Simulation summary

Calculations on a C atom (in C4H12HfN2; bonded to 3 H and N; one of 4 alike) of the adsorbed product of the step O-H* + O-Hf(NMe2)3* → (O)2Hf(NMe2)2* + HNMe2 (earlier: Hf(NMe2)4 binds at O-H and loses NMe2 as HNMe2) on hydroxylated (001) face of monoclinic-phase HfO2 bearing 7.6 bridging OH groups per square nanometer (coverage 0.95 per nm²) with HSE06 ΔSCF on r2SCAN+rVV10 geometries (remark: its lab check passed, but had no case like this; the product may have lower forms) yield a C 1s core-level binding energy (CLBE, from the surface's pre-adsorption vacuum level, aligned to one measured peak) of 290.60 eV.